HgSnSTe in C2/m, monoclinic was studied in r²SCAN, where its average distance from the Hg site to its 6 nearest neighbors equals 3.030 Å.